Formula  Space group  Case  Method  Result
M-fergusonite LuNbO4  -  n-type conduction  HSE06 + SOC  thermopower at 300 K for a doping level of 1e+18 cm⁻³ -681 μV K⁻¹; thermopower at 300 K for a doping level of 1e+19 cm⁻³ -483 μV K⁻¹; thermopower at 300 K for a doping level of 1e+20 cm⁻³ -291 μV K⁻¹; thermopower at 300 K for a doping level of 1e+21 cm⁻³ -135 μV K⁻¹
NdSF  P4/nmm  n-type conduction  hybrid DFT (HSE06)  thermopower at 300 K for a doping level of 1e+18 cm⁻³ -382 μV K⁻¹; thermopower at 300 K for a doping level of 1e+19 cm⁻³ -194 μV K⁻¹; thermopower at 300 K for a doping level of 1e+20 cm⁻³ -58 μV K⁻¹